DFT results

At the r2SCAN+U level, MgCoRuO6 in P-31c shows a Fermi-level density of states of 0.27 per eV per atom.
At the r²SCAN level, Ni5Ga2Al in Cmmm shows a Fermi-level density of states of 0.46 per eV per atom.